Calculated properties

Q: What does r²SCAN on HSE06 geometries give for the C_O-Ta_Hf associate in monoclinic hafnia (charge +2, spin 1/2, on the O site with 3 Hf at a mean 2.08 Å, about C1 symmetry, nucleus: O with 1 C at 1.44 Å, 1 Ta at 2.19 Å and 2 Hf at 2.22 to 2.23 Å, 1.44 Å from the atom with the most spin) (remark: in a test radical the isotropic part was over 25% off the all-electron value)?
A: The ¹⁷O isotropic hyperfine coupling constant is -20.5 MHz and the uniaxial hyperfine constant b of the oxygen-17 nucleus (A∥ = a + 2b) is -11.3 MHz.

Task: estimate the HSE06 result for the Ga_Al-Ga_Al associate in α-aluminum oxide (R-3c, no. 167) (charge +1, spin 1/2, about C1 symmetry, nucleus: O with 3 Al at 1.85 to 2.01 Å and 1 Ga at 1.89 Å, 2.89 Å from the atom with the most spin).
Answer: ¹⁷O isotropic hyperfine coupling constant -0.46 MHz, uniaxial hyperfine constant b of the oxygen-17 nucleus (A∥ = a + 2b) -4.20 MHz, oxygen-17 quadrupole coupling constant (QCC) -3.04 MHz, asymmetry parameter of the electric-field-gradient (EFG) tensor 0.88, Voronoi atomic spin population ρ 0.021 electrons and p-projected spin magnetization within the atom's PAW sphere 0.020 electrons

Task: estimate the DD-PBE0 on HSE06 geometries result for the Sr_Zr-Ta_Zr associate in monoclinic zirconium dioxide (charge -2, spin 1/2, about C1 symmetry, nucleus: O with 1 Zr at 1.99 Å, 1 Ta at 2.00 Å and 1 Sr at 2.44 Å, 2.0 Å from the atom with the most spin).
Answer: ¹⁷O isotropic hyperfine coupling constant 6.09 MHz, uniaxial hyperfine constant b of the oxygen-17 nucleus (A∥ = a + 2b) -2.06 MHz and Voronoi atomic spin population ρ 0.033 electrons

Task: estimate the r²SCAN on HSE06 geometries result for La on Hf's site next to W on Hf's site in HfZrO4 (Pc) (polar orthorhombic phase, Hf and Zr in alternate (001) planes, charge -2, spin 3/2, about C1 symmetry, nucleus: O with 1 W at 2.08 Å, 2 Zr at 2.10 to 2.14 Å and 1 La at 2.29 Å, 2.08 Å from the atom with the most spin) (remark: in a test radical the isotropic part was over 25% off the all-electron value).
Answer: ¹⁷O isotropic hyperfine coupling constant -1.66 MHz and uniaxial hyperfine constant b of the oxygen-17 nucleus (A∥ = a + 2b) 1.34 MHz

Q: What does HSE06 give for the Ga_Mg-V_Mg associate in magnesium oxide (MgO) (Fm-3m, no. 225) (charge +2, spin 3/2, about C2v symmetry, nucleus: O with 6 Mg at 2.08 to 2.14 Å, 2.95 Å from the atom with the most spin, mean of 4 alike)?
A: The ¹⁷O isotropic hyperfine coupling constant is -0.41 MHz, the uniaxial hyperfine constant b of the oxygen-17 nucleus (A∥ = a + 2b) is -1.40 MHz, the oxygen-17 quadrupole coupling constant (QCC) is -0.53 MHz, the asymmetry parameter of the electric-field-gradient (EFG) tensor is 0.66, the Voronoi atomic spin population ρ is 0.022 electrons and the p-projected spin magnetization within the atom's PAW sphere is 0.020 electrons.